Simulation summary

gas-phase dissociation GaH3(PMe3) → GaH2(PMe3) + H / B2GP-PLYP-D3(BJ)//ωB97X-D3(BJ) (remark: not checked against measurements) / BDE(0 K) 3.38 eV
gas-phase dissociation SbMe2(SMe) → SbMe(SMe) + CH3 / CCSD(T)//ωB97X-D3(BJ) (remark: not checked against measurements) / BDE(0 K) 2.40 eV
gas-phase dissociation isoprene → CH2CHCCH2 + CH3, parent molecule: 2-methyl-1,3-butadiene / B2GP-PLYP-D3(BJ)//ωB97X-D3(BJ) (remark: not checked against measurements) / BDE(0 K) 3.81 eV
reaction PO(OH)2(g) → P(OH)2(g) + O(g) / B2GP-PLYP-D3(BJ)//ωB97X-D3(BJ) (remark: not checked against measurements) / BDE(0 K) 5.35 eV